Simulation summary

LiAc4HgGe2 (space group No. 166), Zn-for-Hg substitution, site fraction 1/4 by DFT-PBEsol -> substitution energy 0.5 eV
ScAlN2 (space group C2/m), C substituting for N (next to 3 Al and 3 Sc), 1 in 24 by optB86b-vdW (remark: doubtful: it includes the strain energy of another functional's geometry) -> substitution energy 4.3 eV